Simulation summary

hexagonal NbS(112̄0) surface (space group P6̄m2), slab thickness = 6.5 Å | DFT (PBEsol) | surface energy per unit area 1.51 J/m²
monoclinic GeSi₃O₈ (space group C2), neutral O vacancy (site 3 of 4), 24-atom simulation cell, with respect to the elemental phases | DFT (PBEsol) | energy of formation 5.10 eV
rhombohedral Al₇P₂As₅ (space group R3m), As-site Sn (site 4 of 5), 1 of 15 replaced | PBE+D3(BJ) (remark: doubtful: it includes the strain energy of another functional's geometry) | substitution energy 2.46 eV
monoclinic Ru₄Co₂CuNiAl₄ (space group C2/m) | SevenNet-l3i5 (machine-learned potential) | atomic volume 12.7 Å³/atom